Cd2Hg2SSe3 (P3m1) / Stillinger-Weber (force field) / volume: 27.1 Å³/atom